- AuPSe (space group No. 29): HSE calculated Eg (monolayer) 1.74 eV